First-principles data

Compound; Method; Electron barrier from Ga0.25Al0.75Sb into AlSb [eV]; Hole barrier from Ga0.25Al0.75Sb into AlSb [eV]; Computed energy gap of Ga0.25Al0.75Sb [eV]; Computed energy gap of AlSb [eV]
Ga₀.₂₅Al₀.₇₅Sb/AlSb heterojunction on InAs(001); HSE06 with spin–orbit coupling; -0.012; 0.118; 1.313; 1.419